{"formula": "low-density amorphous InGaZnO₄ (5.24 g/cm³)", "case": "O atom (bonded to 1 Ga and 3 Zn at 1.88 to 2.04 Å), quenched, defect-free, sample ID 1", "xc": "LAK on r2SCAN geometries", "remark": "such values missed their lab check; a learned potential made the glass; the sign means little, as η is near 1", "¹⁷O quadrupolar coupling constant C_Q [MHz]": 1.89}
{"formula": "a-Si₃N₄ (4.3 F nm⁻², 4.3 NH nm⁻²)", "case": "etch step (*N)3SiF + HF(g) + H2O(g) → (*N)2SiF2 + *NH + H2O(g) (HF breaking the Si-N back bond, with H2O as the proton's relay), central Si with r(Si–F) = 1.58 Å and r(Si–N) = 1.73, 1.77, 1.80 Å before reaction, scissile bond 1.77 Å, A_cell = 1.16 nm²", "xc": "rev-vdW-DF2//r2SCAN+rVV10", "remark": "r2SCAN+rVV10 missed its lab check on barriers; its edge-sharing tetrahedra may be unusually reactive; one patch of a glass that a learned potential made; one site of one small amorphous model; the surface is metastable, as it has a lower form", "barrier height ΔE‡ above the adsorbed pre-reaction complex [eV]": 1.15, "energy of the transition state with respect to the infinitely separated reactants [eV]": -0.01, "transition-state energy relative to the adsorbed products [eV]": 1.04}
{"formula": "orthorhombic Ru₂Si", "sg": "No. 62", "case": "off-stoichiometric, +0.2 at.% Si", "xc": "PBEsol + transition-state theory with r2SCAN vibrations", "remark": "the same calculation in r2SCAN missed its lab check on diffusion in compounds; a lower path may exist", "E_a of the net-transport (non-tracer) diffusivity of Ru along a at 300 °C [eV]": 2.69, "log₁₀ of the a-axis Ru diffusivity for net mass transport (not the tracer diffusivity) in cm²/s at 100 °C": -40.9, "log₁₀ of the a-axis Ru diffusivity for net mass transport (not the tracer diffusivity) in cm²/s at 300 °C": -28.2, "log₁₀ of the a-axis Ru diffusivity for net mass transport (not the tracer diffusivity) in cm²/s at 400 °C": -24.7}
{"formula": "clean Si(111)-2×2 with adatoms", "case": "band of the antisymmetric Ge-H stretch of GeH3 bonded to Si (2 modes per cell) at the reacting site after the step GeH4(g) → GeH3* + H* (at an adatom and the nearest rest atom (bare Si and bare Si)), cell covering 1.5 square nanometres", "xc": "rev-vdW-DF2", "remark": "the product may have lower forms", "intensity-weighted ⟨ν̃_harm⟩ [cm-1]": 2063}
{"formula": "Mo(110)-(2×1) with 0.5 ML of O in threefold hollow sites", "case": "surface Mo atom (bonded to O and 10 Mo, and to N of the adsorbate; 1.0 Å below the adsorbate-free surface's top heavy atom) beside the adsorbed product of the step SiMe3(NMe2) → SiMe3* + NMe2*, adsorbate coverage of 0.89 per nm²", "xc": "RPBE ΔSCF on r2SCAN+rVV10 geometries", "remark": "its lab check passed, but had no case like this; the product may have lower forms", "Mo 3d5/2 binding energy (referenced to the Fermi level, calibrated to one measured line) [eV]": 228.15, "ΔE_B(Mo 3d5/2) relative to the substrate line [eV]": 0.25}
{"formula": "clean (0001) surface of ruthenium", "case": "surface Ru atom (bonded to 9 Ru, and to Cl of the adsorbate; level with the adsorbate-free surface's top heavy atom; one of 6 alike) beside intact adsorbed TiCl4, adsorbate coverage of 0.99 per nm²", "xc": "PBEsol ΔSCF on r2SCAN+rVV10 geometries", "remark": "its lab check passed, but had no case like this", "Ru 3d5/2 binding energy (referenced to the Fermi level, calibrated to one measured line) [eV]": 279.72, "ΔE_B(Ru 3d5/2) relative to the substrate line [eV]": -0.27}
{"formula": "gas-phase ion-pair formation e⁻ + ZnCp2 → ZnCp⁺ + Cp⁻ + e⁻", "xc": "ωB97M-V//ωB97X-D3(BJ)", "remark": "not checked against measurements", "reaction threshold energy from thermochemistry at 0 K [eV]": 8.18}
{"formula": "the Σ13 (320) twin boundary in B20 CoSi", "xc": "r²SCAN", "remark": "not checked against measurements; r2SCAN probably overstates its magnetism; the cut leaves faces that lie above the crystal's plain ones", "W_sep [J m⁻²]": 3.47}
{"formula": "cobalt cluster (n = 5) on a bare TaN(100) substrate in the distorted cubic phase", "case": "non-reacted adsorption configuration", "xc": "r2SCAN+rVV10", "remark": "this method missed its lab check; the slab's magnetism may be an artefact; a soft, vacancy-free slab, unlike the real crystal; the flat form isn't level", "energy of the heaped or upright form less the flat-lying form [eV]": -0.59}
{"formula": "isolated neutral H–In diatomic system", "case": "lowest electronic state found, unrestricted calculation", "xc": "scalar-relativistic LDA", "remark": "unlike r2SCAN's", "excess of α over β electrons at an interatomic distance of 0.7 Å": 0.00, "excess of α over β electrons at an interatomic distance of 0.8 Å": 0.00}
{"formula": "N-for-O substitution in amorphous In-Ga oxide with 3 In to every 1 Ga", "case": "parent site O, CN = 4: Ga (1.85 Å), In (2.17, 2.31, 2.32 Å)", "xc": "DD-PBE0", "remark": "a learned potential made the glass; not checked against measurements, and a related check on crystals missed; a single hole may be bound too weakly; one site in one model; includes a lasting rearrangement of the glass", "correlation energy U including structural relaxation [eV]": -0.21}
{"formula": "methylated amorphous SiO2 (a model of SiOCH), with 2.8 Si-CH3 and 1.4 OH per nm²", "case": "benzoic acid adsorbed, 1.45 nm² cell", "xc": "ωB97M-V//r2SCAN+rVV10", "remark": "not checked against measurements; one patch of a glass that a learned potential made; the slab may have a lower form", "molecular adsorption energy, E(surface + molecule) − E(surface) − E(molecule) [eV]": -0.91}